InGaZnO<sub>4</sub> (amorphous), Ga atom (bonded to 4 O; 3.01 Å from the defect) at an O vacancy (charge +2; the missing O was bonded to 2 In and 1 Ga; nearest metals In at 2.3 Å, In at 2.5 Å, Ga at 3.0 Å, In at 3.2 Å and Ga at 3.4 Å) | HSE06 on r²SCAN geometries (remark: such values missed their lab check; a learned potential made the glass) | nuclear quadrupole coupling constant C_Q of ⁷¹Ga: 28.5 MHz